DFT results

At the optB86b-vdW level, rhombohedral CdAl<sub>4</sub>Sb<sub>4</sub>Te [R3m] (remark: doubtful: it includes the strain energy of another functional's geometry) shows a ΔH<sub>f</sub> of -0.2 eV atom⁻¹.
According to DFT (PBEsol), orthorhombic GaVO<sub>4</sub> (gallium vanadate) [Cmcm] has a B<sub>0</sub> of 103 GPa.
According to DFT (PBEsol), hexagonal TaNiAl [P-6m2] has a density of states within about 0.2 eV of the Fermi energy of 0.805 states/eV per atom, an average band velocity magnitude at E<sub>F</sub> of 2.300 10⁵ m/s, an isotropic shear modulus μ (Hill approximation) of 84.41 GPa, a Hill Young's modulus E<sub>H</sub> of 220.1 GPa, a C11 of 308.6 GPa and a C12 of 145.7 GPa.
At the DFT (PBEsol) level, orthorhombic Na<sub>2</sub>HgBi [Cmcm] shows a volume of 28 Å3/atom.
At the DFT (r2SCAN) level, tetragonal NbVAu<sub>2</sub> [P4/mmm] shows a volume of 16 Å3/atom.
According to DFT (PBEsol), orthorhombic TaMoSi [Cmcm] has a lowest optical-branch frequency at the BZ center (negative for an imaginary mode) of 102.3 cm⁻¹.
At the DFT-LDA level, CsZnSbBrCl5 [P1] shows a theoretical band gap E<sub>g</sub> of 3.2 eV.
According to hybrid DFT (HSE06), monoclinic Ta<sub>2</sub>Nb<sub>2</sub>W<sub>4</sub>B<sub>3</sub>C [Cm] has a volume of 13 Å3/atom.
At the MACE-MPA-0 (machine-learned potential) level, tetragonal Ca<sub>3</sub>ZnO<sub>4</sub> [I4/mmm] shows a C44 of 70.95 GPa, a ν<sub>H</sub> of 0.244, a longitudinal wave velocity of the polycrystalline aggregate of 7.106 km s⁻¹, a transverse elastic wave velocity in the polycrystal of 4.133 km s⁻¹ and a θ<sub>D</sub>^el of 578.9 K.
According to hybrid DFT (HSE06), Ba2AlTaO6 [Fm-3m] (remark: doubtful) has a reciprocal of the direction-averaged inverse hole effective mass of 1.185 m0.
According to DFT (r2SCAN), CaAl2Se3S [Ccc2] has a relative permittivity ε<sub>r</sub> (electronic contribution, averaged over directions) of 5.072 and a zero-frequency electronic refractive index (directional average) of 2.252.
According to PBEsol+U, rhombohedral AsCrF<sub>6</sub> [R-3] has a net magnetization of 0.4 μB/atom.